crystal, space group, system, measured, theory, calculated energy gap [eV]
ordered In0.25Ga0.5Al0.25Sb, "R3m, no. 160", "(11-20) surface plane, 8.8-Å-thick slab", -, PBEsol, 0.65
bismuth telluride, "R-3m, no. 166", -, band gap = 0.15 eV (tellurobismuthite), PBE+D3, 0.25
Al2 As5 B3, "C2, no. 5", "(1 0 0) surface plane, 4.1-Å-thick slab", -, PBE, 0.25
ordered AlAs0.75Sb0.25, "Cm, no. 8", "(0 1 0) surface plane, 6.2-Å-thick slab", -, HSE06@PBE, 0.86